Relaxed structures from a DFT study of these cases:
- octylphosphonic acid adsorbed on amorphous HfO2 with 6.7 OH per nm²
- the reaction OctPO3H2 → C8H18O3P* + H* (by O-H scission; OctPO3H2 = octylphosphonic acid) on amorphous HfO2 with 6.7 OH per nm²
- the reaction OH* + OctPO3H2 → C8H18O3P* + H2O (with further changes of bonds; OctPO3H2 = octylphosphonic acid) on amorphous HfO2 with 6.7 OH per nm²

They can include metastable forms and reference structures, such as a clean host or a free molecule. Learned potentials proposed many of the starting structures, and made any amorphous part.

A slab (C8H45Hf56O128P), relaxed in r2SCAN+rVV10 with the first 98 atoms held:
238
Lattice="15.2472 0 0 -0.319 15.6743 0 0 0 35" pbc="T T F"
H 7.604 2.005 6
H -0.179 9.842 6
O 8.225 2.324 6.655
O 0.442 10.161 6.655
H 1.45 0.731 7.021
H 4.524 0.804 7.006
H 8.914 8.568 7.021
H 11.988 8.641 7.006
O 8.821 7.727 7.479
O 1.038 15.564 7.479
O 3.826 1.022 7.627
O 11.291 8.86 7.627
H 10.919 1.131 7.691
H 3.136 8.968 7.691
O 7.547 5.319 7.87
O -0.236 13.156 7.87
O 5.129 7.232 8.066
O 12.593 15.069 8.066
Hf 7.816 3.453 8.209
H 10.625 4.383 8.22
Hf 0.032 11.29 8.209
H 2.842 12.22 8.22
O 5.897 3.012 8.3
O 10.089 3.586 8.312
O 13.361 10.85 8.3
O 2.306 11.423 8.312
O 10.721 0.922 8.61
Hf 7.031 7.106 8.558
O 2.938 8.759 8.61
Hf 14.495 14.944 8.558
O 2.511 3.734 8.75
O 9.975 11.571 8.75
O 11.856 6.194 8.916
Hf 10.344 7.409 8.914
O 4.073 14.031 8.916
Hf 2.561 15.247 8.914
Hf 4.123 2.649 8.981
H 1.353 7.215 8.958
Hf 11.587 10.486 8.981
H 8.817 15.052 8.958
O 14.827 1.235 9.287
O 7.044 9.072 9.287
O 0.89 6.638 9.578
O 8.354 14.475 9.578
O 14.596 4.25 9.751
Hf 4.214 7.455 9.782
O 6.813 12.088 9.751
Hf 11.678 15.292 9.782
O 8.764 6.704 9.932
O 0.981 14.541 9.932
Hf 10.463 2.474 10.042
Hf 2.68 10.312 10.042
O 3.262 1.059 10.13
O 8.433 2.797 10.117
Hf 1.417 4.688 10.109
O 10.726 8.896 10.13
O 0.65 10.634 10.117
Hf 8.881 12.526 10.109
Hf 13.088 5.505 10.356
O 3.423 5.713 10.39
O 6.07 6.754 10.431
Hf 5.305 13.342 10.356
O 10.887 13.55 10.39
O 13.534 14.591 10.431
O 11.571 4.074 10.567
O 3.788 11.911 10.567
O 12.37 1.489 10.836
Hf 14.381 2.308 10.78
O 4.586 9.326 10.836
Hf 6.598 10.145 10.78
O 4.514 3.097 10.872
O 11.978 10.934 10.872
O 10.217 0.44 10.973
O 13.995 7.212 10.951
O 2.434 8.277 10.973
O 6.212 15.049 10.951
O 1.076 2.909 11.216
O 8.54 10.746 11.216
O 6.831 4.718 11.661
Hf 7.788 6.702 11.7
Hf 0.68 7.495 11.69
O 14.295 12.555 11.661
Hf 0.005 14.54 11.7
Hf 8.144 15.332 11.69
Hf 4.758 4.939 11.828
Hf 12.222 12.776 11.828
Hf 2.804 2.056 11.92
Hf 10.268 9.893 11.92
O 0.854 5.526 11.956
O 8.318 13.363 11.956
O 11.955 6.266 12.061
O 4.172 14.104 12.061
O 10.081 2.694 12.168
Hf 8.046 3.218 12.179
O 13.575 4.257 12.203
O 2.298 10.531 12.168
Hf 0.263 11.055 12.179
O 5.792 12.094 12.203
O 1.74 0.354 12.34
O 14.602 0.892 12.264
O 7.279 1.352 12.335
O 9.199 8.184 12.335
O 6.81 8.727 12.265
O 14.744 9.184 12.329
O 3.05 4.079 12.6
Hf 11.329 4.378 12.641
O 9.178 5.182 12.566
O 10.512 11.917 12.595
Hf 3.523 12.23 12.637
O 1.413 13.027 12.55
Hf 3.592 8.73 12.744
Hf 5.347 15.649 12.743
Hf 11.368 0.871 12.755
O 4.588 6.864 12.79
Hf 13.144 7.8 12.771
O 12.066 14.707 12.783
O 4.208 1.249 13.172
O 11.683 9.083 13.157
O 9.638 0.017 13.433
O 12.131 2.608 13.508
O 1.851 7.914 13.469
O 4.349 10.465 13.495
Hf 14.955 4.729 13.613
O 14.551 6.731 13.604
Hf 7.172 12.568 13.606
O 6.733 14.563 13.575
O 7.343 6.663 13.727
O 14.818 14.504 13.731
O 5.159 4.562 13.919
O 12.622 12.403 13.911
Hf 0.572 0.937 13.998
Hf 8.038 8.77 13.989
O 9.649 10.11 14.234
O 0.11 11.414 14.245
O 2.183 2.286 14.256
O 14.914 2.765 14.275
O 7.908 3.517 14.275
O 7.148 10.605 14.255
O 10.704 4.817 14.525
O 2.933 12.661 14.534
Hf 3.081 4.214 14.585
Hf 10.545 12.064 14.579
Hf 5.472 6.69 14.748
O 1.39 5.273 14.803
Hf 8.754 5.534 14.761
O 4.037 8.378 14.832
O 8.851 13.135 14.787
Hf 0.967 13.355 14.759
Hf 12.936 14.527 14.751
H 7.172 15.008 14.841
O 11.837 0.51 14.864
H 15.007 7.158 14.921
O 5.937 1.392 15.017
H 8.971 2.232 15.019
O 13.418 9.244 15.007
O 13.399 4.506 15.065
O 9.45 7.575 15.062
Hf 5.351 10.154 15.144
O 5.641 12.334 15.105
O 1.667 15.432 15.071
Hf 3.674 1.026 15.178
Hf 13.12 2.31 15.169
Hf 11.145 8.874 15.161
O 12.258 7.102 15.286
O 4.459 14.932 15.332
O 14.258 0.587 15.409
Hf 6.178 3.427 15.403
Hf 2.198 7.296 15.378
O 6.47 8.419 15.394
Hf 13.655 11.271 15.37
Hf 9.62 15.128 15.4
O 9.602 1.735 15.581
O 3.739 5.947 15.621
O 11.199 13.78 15.588
O 4.124 3.041 15.839
O 0.133 7.415 15.838
O 11.575 10.873 15.813
O 7.536 15.229 15.775
O 6.831 5.364 15.851
O 14.291 13.211 15.864
Hf 11.892 5.299 16.08
Hf 4.113 13.116 16.109
H 9.459 2.026 16.524
O 9.784 5.276 16.696
O 4.213 10.947 16.714
O 2.004 13.179 16.7
Hf 6.288 0.325 16.783
O 12.1 3.186 16.803
Hf 13.743 8.18 16.802
O 2.323 8.532 16.949
H 3.487 10.36 17.003
O 6.743 2.433 17.178
O 11.674 8.704 17.241
O 14.113 10.301 17.17
O 4.239 0.884 17.264
H 11.367 2.764 17.28
O 9.649 15.395 17.435
H 9.369 5.589 17.504
H 1.551 8.6 17.531
H 1.616 13.626 17.457
H 4.171 1.766 17.647
O 13.029 6.257 17.6
H 11.603 9.581 17.637
O 5.257 14.095 17.625
H 7.52 2.579 17.751
H 14.559 10.508 17.997
O 9.358 2.051 18.167
H 5.79 13.756 18.348
O 7.648 0.179 18.376
P 9.15 0.57 18.444
H 0.712 11.809 18.386
H 13.713 13.125 18.435
H 13.334 5.945 18.453
O 14.875 8.271 18.481
H 11.417 14.368 18.673
H -0.087 7.511 18.992
H 0.584 14.103 19.339
H 2.808 12.74 19.413
H 13.586 15.41 19.365
C 0.783 11.955 19.469
C 13.849 13.279 19.513
H 2.727 10.982 19.557
H 11.683 1.009 19.662
C 11.647 14.543 19.727
C 0.089 13.26 19.844
H 0.256 11.118 19.943
C 2.253 11.914 19.869
C 13.157 14.573 19.931
H 13.362 12.434 20.017
C 9.748 0.123 20.077
C 11.28 0.146 20.206
H 11.23 13.691 20.279
H 9.038 14.806 20.321
H 9.284 0.829 20.77
H 0.226 13.444 20.917
H 2.367 12.004 20.952
H 13.378 14.775 20.986
H 11.538 0.308 21.258

A slab (C8H47Hf56O129P), relaxed in r2SCAN+rVV10 with the first 98 atoms held:
241
Lattice="15.2472 0 0 -0.319 15.6743 0 0 0 35" pbc="T T F"
H 7.604 2.005 6
H -0.179 9.842 6
O 8.225 2.324 6.655
O 0.442 10.161 6.655
H 1.45 0.731 7.021
H 4.524 0.804 7.006
H 8.914 8.568 7.021
H 11.988 8.641 7.006
O 8.821 7.727 7.479
O 1.038 15.564 7.479
O 3.826 1.022 7.627
O 11.291 8.86 7.627
H 10.919 1.131 7.691
H 3.136 8.968 7.691
O 7.547 5.319 7.87
O -0.236 13.156 7.87
O 5.129 7.232 8.066
O 12.593 15.069 8.066
Hf 7.816 3.453 8.209
H 10.625 4.383 8.22
Hf 0.032 11.29 8.209
H 2.842 12.22 8.22
O 5.897 3.012 8.3
O 10.089 3.586 8.312
O 13.361 10.85 8.3
O 2.306 11.423 8.312
O 10.721 0.922 8.61
Hf 7.031 7.106 8.558
O 2.938 8.759 8.61
Hf 14.495 14.944 8.558
O 2.511 3.734 8.75
O 9.975 11.571 8.75
O 11.856 6.194 8.916
Hf 10.344 7.409 8.914
O 4.073 14.031 8.916
Hf 2.561 15.247 8.914
Hf 4.123 2.649 8.981
H 1.353 7.215 8.958
Hf 11.587 10.486 8.981
H 8.817 15.052 8.958
O 14.827 1.235 9.287
O 7.044 9.072 9.287
O 0.89 6.638 9.578
O 8.354 14.475 9.578
O 14.596 4.25 9.751
Hf 4.214 7.455 9.782
O 6.813 12.088 9.751
Hf 11.678 15.292 9.782
O 8.764 6.704 9.932
O 0.981 14.541 9.932
Hf 10.463 2.474 10.042
Hf 2.68 10.312 10.042
O 3.262 1.059 10.13
O 8.433 2.797 10.117
Hf 1.417 4.688 10.109
O 10.726 8.896 10.13
O 0.65 10.634 10.117
Hf 8.881 12.526 10.109
Hf 13.088 5.505 10.356
O 3.423 5.713 10.39
O 6.07 6.754 10.431
Hf 5.305 13.342 10.356
O 10.887 13.55 10.39
O 13.534 14.591 10.431
O 11.571 4.074 10.567
O 3.788 11.911 10.567
O 12.37 1.489 10.836
Hf 14.381 2.308 10.78
O 4.586 9.326 10.836
Hf 6.598 10.145 10.78
O 4.514 3.097 10.872
O 11.978 10.934 10.872
O 10.217 0.44 10.973
O 13.995 7.212 10.951
O 2.434 8.277 10.973
O 6.212 15.049 10.951
O 1.076 2.909 11.216
O 8.54 10.746 11.216
O 6.831 4.718 11.661
Hf 7.788 6.702 11.7
Hf 0.68 7.495 11.69
O 14.295 12.555 11.661
Hf 0.005 14.54 11.7
Hf 8.144 15.332 11.69
Hf 4.758 4.939 11.828
Hf 12.222 12.776 11.828
Hf 2.804 2.056 11.92
Hf 10.268 9.893 11.92
O 0.854 5.526 11.956
O 8.318 13.363 11.956
O 11.955 6.266 12.061
O 4.172 14.104 12.061
O 10.081 2.694 12.168
Hf 8.046 3.218 12.179
O 13.575 4.257 12.203
O 2.298 10.531 12.168
Hf 0.263 11.055 12.179
O 5.792 12.094 12.203
O 1.737 0.353 12.335
O 14.601 0.89 12.264
O 7.277 1.346 12.332
O 9.196 8.183 12.333
O 6.806 8.724 12.268
O 14.744 9.184 12.328
O 1.408 13.024 12.546
O 3.051 4.076 12.603
Hf 11.324 4.381 12.632
O 9.184 5.185 12.553
O 10.505 11.919 12.589
Hf 3.53 12.228 12.632
Hf 3.594 8.726 12.74
Hf 5.357 15.654 12.744
Hf 11.346 0.868 12.77
O 4.587 6.857 12.793
Hf 13.144 7.8 12.774
O 12.06 14.713 12.775
O 4.186 1.213 13.164
O 11.681 9.081 13.152
O 9.625 0.019 13.494
O 12.131 2.608 13.494
O 1.853 7.913 13.467
O 4.349 10.459 13.489
Hf 14.964 4.735 13.604
O 14.563 6.739 13.6
Hf 7.163 12.581 13.627
O 6.71 14.572 13.642
O 7.343 6.653 13.73
O 14.817 14.5 13.723
O 5.157 4.553 13.916
O 12.624 12.388 13.892
Hf 0.575 0.934 13.99
Hf 8.038 8.768 13.988
O 14.939 2.773 14.25
O 7.885 3.55 14.242
O 9.647 10.106 14.225
O 0.106 11.408 14.243
O 2.186 2.284 14.259
O 7.147 10.606 14.256
O 10.699 4.809 14.519
O 2.923 12.669 14.522
Hf 3.085 4.216 14.59
Hf 10.527 12.066 14.573
Hf 12.944 14.535 14.728
O 1.395 5.279 14.803
Hf 8.747 5.511 14.752
Hf 5.475 6.681 14.752
O 4.038 8.372 14.83
O 8.833 13.122 14.8
Hf 0.955 13.346 14.751
O 11.83 0.524 14.868
H 15.013 7.158 14.916
H 7.199 15.057 14.935
O 5.876 1.361 15.006
O 13.411 9.237 14.999
Hf 13.142 2.325 15.136
O 13.431 4.516 15.074
O 9.446 7.576 15.061
Hf 5.352 10.139 15.136
O 5.613 12.314 15.112
O 1.658 15.418 15.066
Hf 3.652 1.032 15.178
Hf 11.136 8.867 15.152
O 12.255 7.094 15.271
O 14.262 0.59 15.393
Hf 6.195 3.409 15.364
Hf 2.199 7.295 15.372
O 6.473 8.409 15.396
Hf 13.642 11.269 15.356
O 11.223 13.781 15.537
O 4.407 14.911 15.451
Hf 9.654 15.137 15.487
O 3.739 5.947 15.626
O 4.123 3.046 15.845
O 0.135 7.414 15.837
O 11.567 10.874 15.807
O 6.809 5.345 15.862
O 14.273 13.209 15.853
O 7.553 15.304 15.869
Hf 11.89 5.281 16.069
Hf 4.065 13.04 16.13
O 9.906 1.362 16.493
H 9.021 1.75 16.514
H 11.144 2.617 16.736
O 11.979 3.145 16.666
O 9.775 5.302 16.696
O 4.171 10.892 16.695
O 1.953 13.088 16.7
Hf 6.168 0.247 16.78
Hf 13.733 8.169 16.786
O 2.322 8.547 16.941
H 3.446 10.284 16.952
O 6.882 2.342 17.063
O 11.669 8.703 17.235
O 14.121 10.29 17.157
O 4.167 0.907 17.285
H 9.385 5.747 17.453
H 1.548 8.609 17.521
H 1.518 13.404 17.497
O 9.574 14.418 17.516
O 13.01 6.246 17.597
H 11.602 9.589 17.612
O 5.257 13.954 17.627
H 4.111 1.795 17.655
H 10.287 1.123 17.927
H 7.099 2.553 17.975
H 14.591 10.471 17.975
H 12.187 13.58 18.138
H 14.603 12.619 18.345
H 5.846 13.569 18.28
H 13.242 5.999 18.492
O 14.856 8.261 18.479
H 1.522 11.081 18.601
O 6.79 0.398 18.79
O 10.523 0.761 18.87
P 9.728 14.947 18.923
H -0.101 7.487 18.964
H 3.652 9.56 19.036
C 12.3 13.882 19.185
H 12.79 14.861 19.181
H 6.096 0.123 19.397
C 14.598 12.746 19.435
H 7.624 15.381 19.353
H -0.119 13.687 19.632
C 1.507 11.343 19.668
H 12.679 11.876 19.834
H 2.095 12.267 19.762
C 10.923 13.997 19.843
O 8.422 14.833 19.753
C 13.158 12.86 19.923
H 14.747 10.667 20
H 10.475 13.005 19.964
C 3.612 9.953 20.053
H 4.218 10.864 20.085
C 0.076 11.594 20.128
H 1.577 9.324 20.374
C 2.177 10.235 20.474
H 4.082 9.219 20.71
H 10.997 14.432 20.844
H 13.162 13.094 20.995
H 0.078 11.781 21.209
H 2.147 10.507 21.535

A slab (C8H47Hf56O129P), relaxed in r2SCAN+rVV10 with the first 98 atoms held:
241
Lattice="15.2472 0 0 -0.319 15.6743 0 0 0 35" pbc="T T F"
H 7.604 2.005 6
H -0.179 9.842 6
O 8.225 2.324 6.655
O 0.442 10.161 6.655
H 1.45 0.731 7.021
H 4.524 0.804 7.006
H 8.914 8.568 7.021
H 11.988 8.641 7.006
O 8.821 7.727 7.479
O 1.038 15.564 7.479
O 3.826 1.022 7.627
O 11.291 8.86 7.627
H 10.919 1.131 7.691
H 3.136 8.968 7.691
O 7.547 5.319 7.87
O -0.236 13.156 7.87
O 5.129 7.232 8.066
O 12.593 15.069 8.066
Hf 7.816 3.453 8.209
H 10.625 4.383 8.22
Hf 0.032 11.29 8.209
H 2.842 12.22 8.22
O 5.897 3.012 8.3
O 10.089 3.586 8.312
O 13.361 10.85 8.3
O 2.306 11.423 8.312
O 10.721 0.922 8.61
Hf 7.031 7.106 8.558
O 2.938 8.759 8.61
Hf 14.495 14.944 8.558
O 2.511 3.734 8.75
O 9.975 11.571 8.75
O 11.856 6.194 8.916
Hf 10.344 7.409 8.914
O 4.073 14.031 8.916
Hf 2.561 15.247 8.914
Hf 4.123 2.649 8.981
H 1.353 7.215 8.958
Hf 11.587 10.486 8.981
H 8.817 15.052 8.958
O 14.827 1.235 9.287
O 7.044 9.072 9.287
O 0.89 6.638 9.578
O 8.354 14.475 9.578
O 14.596 4.25 9.751
Hf 4.214 7.455 9.782
O 6.813 12.088 9.751
Hf 11.678 15.292 9.782
O 8.764 6.704 9.932
O 0.981 14.541 9.932
Hf 10.463 2.474 10.042
Hf 2.68 10.312 10.042
O 3.262 1.059 10.13
O 8.433 2.797 10.117
Hf 1.417 4.688 10.109
O 10.726 8.896 10.13
O 0.65 10.634 10.117
Hf 8.881 12.526 10.109
Hf 13.088 5.505 10.356
O 3.423 5.713 10.39
O 6.07 6.754 10.431
Hf 5.305 13.342 10.356
O 10.887 13.55 10.39
O 13.534 14.591 10.431
O 11.571 4.074 10.567
O 3.788 11.911 10.567
O 12.37 1.489 10.836
Hf 14.381 2.308 10.78
O 4.586 9.326 10.836
Hf 6.598 10.145 10.78
O 4.514 3.097 10.872
O 11.978 10.934 10.872
O 10.217 0.44 10.973
O 13.995 7.212 10.951
O 2.434 8.277 10.973
O 6.212 15.049 10.951
O 1.076 2.909 11.216
O 8.54 10.746 11.216
O 6.831 4.718 11.661
Hf 7.788 6.702 11.7
Hf 0.68 7.495 11.69
O 14.295 12.555 11.661
Hf 0.005 14.54 11.7
Hf 8.144 15.332 11.69
Hf 4.758 4.939 11.828
Hf 12.222 12.776 11.828
Hf 2.804 2.056 11.92
Hf 10.268 9.893 11.92
O 0.854 5.526 11.956
O 8.318 13.363 11.956
O 11.955 6.266 12.061
O 4.172 14.104 12.061
O 10.081 2.694 12.168
Hf 8.046 3.218 12.179
O 13.575 4.257 12.203
O 2.298 10.531 12.168
Hf 0.263 11.055 12.179
O 5.792 12.094 12.203
O 1.746 0.348 12.335
O 14.607 0.882 12.258
O 7.284 1.347 12.33
O 9.198 8.184 12.333
O 6.811 8.723 12.262
O 14.743 9.185 12.327
O 3.049 4.083 12.597
Hf 11.325 4.379 12.635
O 9.185 5.188 12.558
O 10.509 11.922 12.596
Hf 3.518 12.232 12.638
O 1.417 13.021 12.55
Hf 3.591 8.735 12.744
Hf 5.349 15.644 12.747
Hf 11.352 0.862 12.773
O 4.584 6.868 12.79
Hf 13.145 7.804 12.769
O 12.073 14.713 12.782
O 4.206 1.242 13.159
O 11.677 9.076 13.154
O 9.646 0.007 13.513
O 12.13 2.607 13.496
O 1.849 7.917 13.469
O 4.345 10.47 13.5
Hf 14.956 4.734 13.609
O 14.55 6.735 13.606
Hf 7.168 12.566 13.595
O 6.75 14.57 13.579
O 7.339 6.659 13.728
O 14.834 14.496 13.728
O 5.15 4.571 13.914
O 12.641 12.387 13.892
Hf 0.573 0.935 13.984
Hf 8.041 8.77 13.989
O 2.181 2.287 14.231
O 14.933 2.77 14.248
O 9.652 10.105 14.231
O 7.144 10.602 14.238
O 0.134 11.404 14.244
O 7.889 3.557 14.259
O 10.698 4.799 14.526
O 2.956 12.7 14.53
Hf 3.072 4.224 14.581
Hf 10.553 12.061 14.579
Hf 5.467 6.704 14.747
Hf 12.956 14.524 14.736
O 1.384 5.278 14.805
Hf 8.75 5.522 14.75
O 4.036 8.383 14.833
O 8.804 13.044 14.843
Hf 0.98 13.349 14.76
H 7.241 15.056 14.81
O 11.842 0.54 14.877
H 15.006 7.151 14.925
O 5.924 1.412 14.983
O 13.412 9.217 14.993
Hf 13.14 2.316 15.145
O 13.42 4.505 15.083
O 9.446 7.573 15.06
Hf 5.358 10.158 15.145
O 5.653 12.336 15.113
O 1.666 15.434 15.068
Hf 3.648 1.036 15.154
Hf 11.14 8.864 15.159
O 12.241 7.082 15.309
O 4.466 14.947 15.311
O 14.27 0.584 15.393
Hf 6.176 3.458 15.361
Hf 2.193 7.302 15.378
O 6.47 8.421 15.393
Hf 13.67 11.252 15.351
O 11.218 13.79 15.53
Hf 9.68 15.206 15.545
O 3.734 5.953 15.618
O 7.571 15.317 15.75
O 4.104 3.041 15.824
O 0.129 7.403 15.846
O 11.598 10.87 15.793
O 6.809 5.37 15.864
O 14.291 13.197 15.853
Hf 11.881 5.263 16.087
Hf 4.133 13.115 16.127
H 9.237 1.933 16.204
H 8.482 12.386 16.285
O 9.854 1.314 16.617
Hf 6.235 0.316 16.689
O 11.989 3.116 16.697
O 9.764 5.295 16.702
O 4.189 10.95 16.69
O 2.018 13.161 16.703
Hf 13.725 8.152 16.796
H 11.201 2.541 16.873
O 2.315 8.548 16.942
H 3.46 10.362 16.969
O 6.705 2.418 17.137
O 14.157 10.268 17.137
O 4.211 0.873 17.241
O 11.669 8.716 17.243
O 8.607 12.004 17.208
H 9.38 5.762 17.45
H 1.547 8.608 17.53
H 1.613 13.524 17.496
O 9.486 14.364 17.494
H 4.137 1.755 17.623
O 13 6.23 17.614
H 11.594 9.597 17.627
O 5.351 14.088 17.568
H 11.657 12.41 17.898
H 7.085 2.692 17.975
H 14.598 10.458 17.97
H 8.488 0.625 18.059
H 6.049 13.685 18.137
P 8.871 13.18 18.242
O 7.616 0.346 18.415
H 13.269 5.961 18.494
O 14.83 8.249 18.495
H 14.158 12.488 18.473
H 1.348 11.768 18.79
H 7.449 15.073 18.767
C 11.531 12.733 18.937
H 11.735 13.808 18.939
H -0.145 7.497 19.023
O 7.6 13.556 18.973
H 3.88 11.424 19.196
C 10.085 12.508 19.384
H 9.862 11.441 19.494
C 13.975 12.472 19.555
H 12.472 10.93 19.653
C 12.545 12.014 19.819
C 1.206 11.983 19.857
H 14.083 13.515 19.876
H 14.855 10.555 20.042
H 1.349 13.067 19.976
C 3.689 11.662 20.245
C -0.219 11.619 20.256
H 3.839 12.737 20.375
H 9.908 12.968 20.359
H 2.151 10.172 20.516
C 2.28 11.252 20.652
H 4.448 11.148 20.838
H 12.301 12.172 20.877
H 14.912 11.72 21.342
H 2.13 11.447 21.72
